{"formula": "AlTi2O5F", "sg": "I4/m", "xc": "r²SCAN", "calculated band gap [eV]": 2.88}
{"formula": "trigonal Hf₄TlC₂Bi₃", "sg": "P3̄m1, trigonal", "xc": "r²SCAN", "bulk modulus B_0 [GPa]": 49}
{"formula": "tetragonal Ca₅Ir₂ICl", "sg": "I4/mcm, tetragonal", "xc": "PBEsol", "calculated density [g cm⁻³]": 5.20, "energy above the lowest-energy combination of other phases [meV per atom]": 39, "D(E_F) [per eV per atom]": 0.40}
{"formula": "tetragonal InAlTe₂", "sg": "I4/mcm, tetragonal", "xc": "HSE06", "calculated smallest direct band-gap energy E_g,dir [eV]": 0.26}